Simulation summary

trirutile LiNbWO$_6$; r²SCAN; energy separation ΔE to the next valence band: 0.49 eV
TlGaSiO$_4$ (space group P31c, #159); r²SCAN; energy separation ΔE to the next valence band: 0.05 eV